Relaxed structures from a DFT study of the etch step (*Ge)2(*GeH)Ge(OH) + HF(g) → (*Ge)2(*GeH)GeF + H2O(g) (HF replacing OH) on Ge(100)-(2×1), with one OH and one H on each dimer, and every OH on the same side of the row

They can include metastable forms, forms that only their symmetry keeps from distorting, and reference structures, such as a clean host or a free molecule. Many lattices were held, and may come from another functional. Learned potentials proposed many of the starting structures, and made any amorphous part.

A slab (1 F, 56 Ge, 25 H and 4 O atoms), relaxed in r2SCAN+rVV10 with the first 32 atoms held:
86
Lattice="11.3135 0 0 0 11.3135 0 0 0 27.5" pbc="T T F"
H 3.679 0.85 6.012
H 9.329 0.845 6
H 4.81 1.982 6.005
H 10.466 1.981 6.005
H 0.845 3.673 6
H 6.507 3.678 6.012
H 1.98 4.81 6.005
H 7.639 4.811 6.005
H 3.673 6.502 6
H 9.335 6.507 6.012
H 4.809 7.637 6.005
H 10.467 7.639 6.005
H 0.85 9.335 6.012
H 6.502 9.33 6
H 1.982 10.467 6.005
H 7.637 10.466 6.005
Ge 2.828 0 6.94
Ge 8.485 0 6.94
Ge 0 2.828 6.94
Ge 5.657 2.828 6.94
Ge 2.828 5.657 6.94
Ge 8.485 5.657 6.94
Ge 0 8.485 6.94
Ge 5.657 8.485 6.94
Ge 1.414 1.414 8.354
Ge 7.071 1.414 8.354
Ge 4.243 4.243 8.354
Ge 9.899 4.243 8.354
Ge 1.414 7.071 8.354
Ge 7.071 7.071 8.354
Ge 4.243 9.899 8.354
Ge 9.899 9.899 8.354
Ge 11.288 0.024 9.762
Ge 2.81 2.85 9.766
Ge 8.494 2.811 9.767
Ge 0.023 5.642 9.765
Ge 5.633 5.677 9.766
Ge 2.844 8.459 9.762
Ge 8.464 8.507 9.767
Ge 5.684 11.298 9.764
Ge 4.257 1.425 11.101
Ge 7.057 4.241 11.112
Ge 9.902 7.078 11.104
Ge 1.405 9.892 11.089
Ge 9.887 1.414 11.254
Ge 1.415 4.246 11.256
Ge 4.234 7.063 11.259
Ge 7.073 9.903 11.26
Ge 2.857 11.285 12.432
Ge 5.642 2.842 12.516
Ge 8.503 5.64 12.464
Ge 11.307 8.497 12.489
Ge 8.477 0.008 12.734
Ge 11.302 2.834 12.694
Ge 2.821 5.654 12.736
Ge 5.649 8.486 12.699
Ge 1.49 1.327 13.926
Ge 9.832 4.302 14.034
Ge 7.144 7.004 13.982
Ge 1.33 7.144 14.033
Ge 4.183 9.969 14.02
Ge 6.987 1.484 14.056
Ge 4.274 4.169 14.102
Ge 9.961 9.841 14.06
Ge 6.247 5.105 15.23
Ge 0.581 10.807 15.238
Ge 5.137 0.497 15.313
Ge 3.323 2.223 15.263
Ge 7.995 3.318 15.32
Ge 10.794 6.164 15.298
Ge 9.01 7.939 15.266
Ge 2.323 8.997 15.279
H 2.688 8.649 16.74
H 5.476 0.105 16.763
H 8.359 3.002 16.782
H 11.159 5.8 16.753
O 0.357 0.252 16.87
O 2.73 2.565 16.942
F 5.975 5.701 16.9
O 8.575 8.469 16.931
H 2.001 1.963 17.16
H 7.932 7.869 17.329
O 5.403 3.034 17.505
H 11.213 10.987 17.491
H 4.458 2.877 17.673
H 5.541 3.966 17.724

A slab (1 F, 56 Ge, 25 H and 4 O atoms), relaxed in r2SCAN+rVV10 with the first 32 atoms held:
86
Lattice="11.3135 0 0 0 11.3135 0 0 0 27.5" pbc="T T F"
H 3.679 0.85 6.012
H 9.329 0.845 6
H 4.81 1.982 6.005
H 10.466 1.981 6.005
H 0.845 3.673 6
H 6.507 3.678 6.012
H 1.98 4.81 6.005
H 7.639 4.811 6.005
H 3.673 6.502 6
H 9.335 6.507 6.012
H 4.809 7.637 6.005
H 10.467 7.639 6.005
H 0.85 9.335 6.012
H 6.502 9.33 6
H 1.982 10.467 6.005
H 7.637 10.466 6.005
Ge 2.828 0 6.94
Ge 8.485 0 6.94
Ge 0 2.828 6.94
Ge 5.657 2.828 6.94
Ge 2.828 5.657 6.94
Ge 8.485 5.657 6.94
Ge 0 8.485 6.94
Ge 5.657 8.485 6.94
Ge 1.414 1.414 8.354
Ge 7.071 1.414 8.354
Ge 4.243 4.243 8.354
Ge 9.899 4.243 8.354
Ge 1.414 7.071 8.354
Ge 7.071 7.071 8.354
Ge 4.243 9.899 8.354
Ge 9.899 9.899 8.354
Ge 11.293 0.023 9.767
Ge 2.805 2.85 9.767
Ge 8.513 2.808 9.761
Ge 0.015 5.636 9.762
Ge 5.632 5.683 9.765
Ge 2.845 8.474 9.767
Ge 8.464 8.504 9.769
Ge 5.675 11.287 9.762
Ge 4.235 1.403 11.097
Ge 7.085 4.252 11.087
Ge 9.899 7.07 11.107
Ge 1.416 9.911 11.112
Ge 9.901 1.415 11.263
Ge 1.401 4.242 11.257
Ge 4.239 7.082 11.258
Ge 7.064 9.896 11.262
Ge 5.688 2.804 12.43
Ge 2.827 0.009 12.505
Ge 8.481 5.662 12.487
Ge 0.01 8.478 12.472
Ge 11.305 2.835 12.736
Ge 2.803 5.676 12.699
Ge 5.643 8.493 12.735
Ge 8.483 11.31 12.711
Ge 4.309 4.157 13.92
Ge 7 1.478 14.022
Ge 9.819 4.327 14.045
Ge 7.132 7.012 14.044
Ge 1.335 7.147 14.049
Ge 9.96 9.814 14.003
Ge 1.475 1.359 14.069
Ge 4.16 9.97 14.057
Ge 3.413 2.326 15.245
Ge 6.168 5.079 15.196
Ge 5.152 0.51 15.303
Ge 7.964 3.331 15.296
Ge 10.79 6.181 15.319
Ge 9.013 7.963 15.302
Ge 2.302 9.003 15.32
Ge 0.509 10.774 15.279
H 5.527 0.17 16.761
H 8.301 2.977 16.76
H 11.174 5.799 16.765
H 2.667 8.628 16.771
O 3.188 3.115 16.864
O 5.607 5.583 16.88
O 0.058 11.309 16.938
H 5.692 7.07 17.044
F 5.87 8.034 17.016
O 8.643 8.522 16.961
H 7.692 8.405 17.141
H 4.837 5.069 17.162
H 10.714 10.714 17.322
H 2.744 2.54 17.499

A slab (1 F, 56 Ge, 25 H and 4 O atoms), relaxed in r2SCAN+rVV10 with the first 32 atoms held:
86
Lattice="11.3135 0 0 0 11.3135 0 0 0 27.5" pbc="T T F"
H 3.679 0.85 6.012
H 9.329 0.845 6
H 4.81 1.982 6.005
H 10.466 1.981 6.005
H 0.845 3.673 6
H 6.507 3.678 6.012
H 1.98 4.81 6.005
H 7.639 4.811 6.005
H 3.673 6.502 6
H 9.335 6.507 6.012
H 4.809 7.637 6.005
H 10.467 7.639 6.005
H 0.85 9.335 6.012
H 6.502 9.33 6
H 1.982 10.467 6.005
H 7.637 10.466 6.005
Ge 2.828 0 6.94
Ge 8.485 0 6.94
Ge 0 2.828 6.94
Ge 5.657 2.828 6.94
Ge 2.828 5.657 6.94
Ge 8.485 5.657 6.94
Ge 0 8.485 6.94
Ge 5.657 8.485 6.94
Ge 1.414 1.414 8.354
Ge 7.071 1.414 8.354
Ge 4.243 4.243 8.354
Ge 9.899 4.243 8.354
Ge 1.414 7.071 8.354
Ge 7.071 7.071 8.354
Ge 4.243 9.899 8.354
Ge 9.899 9.899 8.354
Ge 11.294 0.022 9.765
Ge 2.806 2.849 9.767
Ge 8.512 2.81 9.767
Ge 0.015 5.633 9.765
Ge 5.637 5.678 9.764
Ge 2.849 8.473 9.768
Ge 8.466 8.502 9.767
Ge 5.675 11.287 9.764
Ge 4.237 1.405 11.098
Ge 7.086 4.255 11.099
Ge 9.897 7.067 11.107
Ge 1.418 9.91 11.11
Ge 9.905 1.414 11.263
Ge 1.404 4.237 11.259
Ge 4.246 7.076 11.254
Ge 7.069 9.894 11.259
Ge 5.689 2.803 12.438
Ge 2.822 0.014 12.504
Ge 8.483 5.667 12.503
Ge 0.018 8.47 12.464
Ge 11.309 2.83 12.74
Ge 2.816 5.667 12.696
Ge 5.655 8.484 12.73
Ge 8.491 11.305 12.709
Ge 4.312 4.154 13.936
Ge 7.012 1.474 14.021
Ge 9.825 4.318 14.048
Ge 1.343 7.133 14.037
Ge 9.979 9.816 13.992
Ge 4.166 9.967 14.037
Ge 1.477 1.356 14.084
Ge 7.144 7.024 14.074
Ge 6.176 5.078 15.202
Ge 5.164 0.499 15.29
Ge 3.426 2.312 15.255
Ge 7.97 3.326 15.298
Ge 10.807 6.163 15.317
Ge 9.063 7.971 15.303
Ge 2.314 8.988 15.302
Ge 0.522 10.757 15.282
H 5.53 0.161 16.752
H 8.283 2.991 16.771
H 11.186 5.801 16.768
H 2.681 8.617 16.755
O 3.228 3.056 16.897
O 5.64 5.529 16.908
O 8.769 8.633 16.939
O 0.049 11.243 16.947
H 5.036 4.865 17.272
H 10.7 10.632 17.297
H 2.786 2.468 17.521
H 8.401 7.927 17.501
H 6.857 5.969 17.663
F 7.736 6.269 17.973

A slab (1 F, 56 Ge, 25 H and 4 O atoms), relaxed in r2SCAN+rVV10 with the first 32 atoms held:
86
Lattice="11.3135 0 0 0 11.3135 0 0 0 27.5" pbc="T T F"
H 3.679 0.85 6.012
H 9.329 0.845 6
H 4.81 1.982 6.005
H 10.466 1.981 6.005
H 0.845 3.673 6
H 6.507 3.678 6.012
H 1.98 4.81 6.005
H 7.639 4.811 6.005
H 3.673 6.502 6
H 9.335 6.507 6.012
H 4.809 7.637 6.005
H 10.467 7.639 6.005
H 0.85 9.335 6.012
H 6.502 9.33 6
H 1.982 10.467 6.005
H 7.637 10.466 6.005
Ge 2.828 0 6.94
Ge 8.485 0 6.94
Ge 0 2.828 6.94
Ge 5.657 2.828 6.94
Ge 2.828 5.657 6.94
Ge 8.485 5.657 6.94
Ge 0 8.485 6.94
Ge 5.657 8.485 6.94
Ge 1.414 1.414 8.354
Ge 7.071 1.414 8.354
Ge 4.243 4.243 8.354
Ge 9.899 4.243 8.354
Ge 1.414 7.071 8.354
Ge 7.071 7.071 8.354
Ge 4.243 9.899 8.354
Ge 9.899 9.899 8.354
Ge 11.295 0.022 9.764
Ge 2.806 2.85 9.765
Ge 8.513 2.815 9.765
Ge 0.014 5.633 9.765
Ge 5.634 5.682 9.764
Ge 2.853 8.473 9.769
Ge 8.465 8.5 9.767
Ge 5.672 11.281 9.761
Ge 4.233 1.398 11.092
Ge 7.084 4.26 11.098
Ge 9.893 7.064 11.109
Ge 1.422 9.912 11.108
Ge 9.906 1.417 11.256
Ge 1.415 4.249 11.259
Ge 4.242 7.071 11.262
Ge 7.057 9.881 11.258
Ge 5.685 2.798 12.423
Ge 2.817 0.02 12.511
Ge 8.466 5.678 12.517
Ge 0.033 8.456 12.454
Ge 0.005 2.838 12.726
Ge 2.822 5.67 12.717
Ge 5.641 8.479 12.749
Ge 8.48 11.304 12.683
Ge 4.335 4.152 13.928
Ge 9.984 9.827 13.94
Ge 7.007 1.464 14
Ge 9.839 4.327 14.031
Ge 4.148 9.966 14.05
Ge 1.471 1.378 14.089
Ge 7.126 7.02 14.121
Ge 1.365 7.156 14.058
Ge 6.206 5.022 15.229
Ge 5.164 0.497 15.282
Ge 3.439 2.316 15.253
Ge 8.01 3.29 15.277
Ge 10.826 6.167 15.307
Ge 9.089 7.987 15.265
Ge 2.285 9.029 15.33
Ge 0.494 10.778 15.26
F 3.439 6.403 16.212
H 4.255 6.026 16.599
H 5.546 0.161 16.742
H 8.343 2.926 16.741
H 11.176 5.803 16.766
H 2.601 8.754 16.809
O 3.306 3.02 16.923
O 5.545 5.317 16.938
O 8.865 8.735 16.903
O 11.258 11.227 16.916
H 10.569 10.608 17.2
H 5.155 4.487 17.259
H 2.864 2.424 17.539
H 8.539 8.105 17.556

A slab (1 F, 56 Ge, 25 H and 4 O atoms), relaxed in r2SCAN+rVV10 with the first 32 atoms held:
86
Lattice="11.3135 0 0 0 11.3135 0 0 0 27.5" pbc="T T F"
H 3.679 0.85 6.012
H 9.329 0.845 6
H 4.81 1.982 6.005
H 10.466 1.981 6.005
H 0.845 3.673 6
H 6.507 3.678 6.012
H 1.98 4.81 6.005
H 7.639 4.811 6.005
H 3.673 6.502 6
H 9.335 6.507 6.012
H 4.809 7.637 6.005
H 10.467 7.639 6.005
H 0.85 9.335 6.012
H 6.502 9.33 6
H 1.982 10.467 6.005
H 7.637 10.466 6.005
Ge 2.828 0 6.94
Ge 8.485 0 6.94
Ge 0 2.828 6.94
Ge 5.657 2.828 6.94
Ge 2.828 5.657 6.94
Ge 8.485 5.657 6.94
Ge 0 8.485 6.94
Ge 5.657 8.485 6.94
Ge 1.414 1.414 8.354
Ge 7.071 1.414 8.354
Ge 4.243 4.243 8.354
Ge 9.899 4.243 8.354
Ge 1.414 7.071 8.354
Ge 7.071 7.071 8.354
Ge 4.243 9.899 8.354
Ge 9.899 9.899 8.354
Ge 11.293 0.023 9.766
Ge 2.806 2.848 9.767
Ge 8.511 2.812 9.766
Ge 0.015 5.633 9.763
Ge 5.636 5.68 9.764
Ge 2.85 8.472 9.767
Ge 8.463 8.505 9.766
Ge 5.673 11.287 9.763
Ge 4.236 1.405 11.099
Ge 7.086 4.257 11.099
Ge 9.896 7.067 11.101
Ge 1.421 9.911 11.107
Ge 9.903 1.416 11.261
Ge 1.403 4.237 11.258
Ge 4.245 7.076 11.257
Ge 7.063 9.894 11.259
Ge 5.69 2.802 12.436
Ge 2.819 0.015 12.506
Ge 8.482 5.672 12.501
Ge 0.021 8.466 12.455
Ge 11.307 2.831 12.74
Ge 2.815 5.665 12.695
Ge 5.651 8.486 12.735
Ge 8.484 11.309 12.703
Ge 4.311 4.15 13.931
Ge 7.009 1.474 14.023
Ge 9.823 4.322 14.047
Ge 1.342 7.133 14.034
Ge 9.977 9.814 13.971
Ge 4.16 9.968 14.042
Ge 1.471 1.356 14.088
Ge 7.144 7.026 14.077
Ge 6.171 5.079 15.198
Ge 5.159 0.501 15.295
Ge 3.421 2.314 15.255
Ge 7.969 3.33 15.297
Ge 10.806 6.166 15.317
Ge 9.066 7.981 15.298
Ge 2.303 8.992 15.302
Ge 0.506 10.753 15.28
H 5.528 0.161 16.756
H 8.293 2.984 16.766
H 11.192 5.799 16.765
H 2.673 8.617 16.754
O 3.227 3.07 16.893
O 5.616 5.535 16.895
O 8.789 8.683 16.921
O 0.004 11.216 16.943
H 5.001 4.879 17.255
H 10.633 10.611 17.262
H 2.772 2.492 17.517
H 8.38 8.006 17.491
H 6.799 6.038 17.659
F 7.658 6.385 17.976

A slab (1 F, 56 Ge, 23 H and 3 O atoms), relaxed in r2SCAN+rVV10 with the first 32 atoms held:
83
Lattice="11.3135 0 0 0 11.3135 0 0 0 27.5" pbc="T T F"
H 3.679 0.85 6.012
H 9.329 0.845 6
H 4.81 1.982 6.005
H 10.466 1.981 6.005
H 0.845 3.673 6
H 6.507 3.678 6.012
H 1.98 4.81 6.005
H 7.639 4.811 6.005
H 3.673 6.502 6
H 9.335 6.507 6.012
H 4.809 7.637 6.005
H 10.467 7.639 6.005
H 0.85 9.335 6.012
H 6.502 9.33 6
H 1.982 10.467 6.005
H 7.637 10.466 6.005
Ge 2.828 0 6.94
Ge 8.485 0 6.94
Ge 0 2.828 6.94
Ge 5.657 2.828 6.94
Ge 2.828 5.657 6.94
Ge 8.485 5.657 6.94
Ge 0 8.485 6.94
Ge 5.657 8.485 6.94
Ge 1.414 1.414 8.354
Ge 7.071 1.414 8.354
Ge 4.243 4.243 8.354
Ge 9.899 4.243 8.354
Ge 1.414 7.071 8.354
Ge 7.071 7.071 8.354
Ge 4.243 9.899 8.354
Ge 9.899 9.899 8.354
Ge 11.29 0.022 9.763
Ge 8.496 2.81 9.768
Ge 2.807 2.852 9.766
Ge 0.023 5.64 9.764
Ge 5.635 5.677 9.766
Ge 2.848 8.457 9.763
Ge 8.465 8.506 9.766
Ge 5.682 11.297 9.763
Ge 4.253 1.423 11.098
Ge 7.059 4.24 11.113
Ge 9.906 7.077 11.103
Ge 1.412 9.891 11.091
Ge 9.89 1.411 11.254
Ge 1.415 4.247 11.259
Ge 4.238 7.062 11.262
Ge 7.071 9.901 11.257
Ge 2.858 11.287 12.438
Ge 5.641 2.836 12.509
Ge 8.503 5.644 12.465
Ge 0.004 8.491 12.487
Ge 8.479 0.001 12.727
Ge 11.308 2.827 12.698
Ge 2.826 5.653 12.741
Ge 5.653 8.485 12.705
Ge 1.503 1.329 13.941
Ge 6.988 1.477 14.04
Ge 9.84 4.307 14.029
Ge 7.154 7.007 13.991
Ge 1.337 7.142 14.038
Ge 9.969 9.839 14.049
Ge 4.178 9.965 14.024
Ge 4.282 4.163 14.096
Ge 6.244 5.108 15.235
Ge 0.58 10.805 15.238
Ge 5.138 0.498 15.311
Ge 3.323 2.243 15.296
Ge 7.999 3.315 15.296
Ge 10.798 6.163 15.304
Ge 9.022 7.946 15.271
Ge 2.323 8.994 15.291
H 2.693 8.645 16.75
H 5.514 0.104 16.755
H 8.354 2.971 16.757
H 11.166 5.792 16.756
O 0.319 0.227 16.871
O 2.741 2.645 16.943
F 5.949 5.654 16.894
O 8.595 8.506 16.928
H 2.03 2.035 17.19
H 7.992 7.889 17.361
H 11.18 10.945 17.481
